| Compound | Symmetry | Functional | Theoretical band gap [eV] |
|---|---|---|---|
| CuC₂NH₂Br | P1̄, #2 | HSE06 hybrid DFT | 2.08 |
| Fe₉O₁₀ | P1̄, #2 | HSE06 hybrid DFT | 1.70 |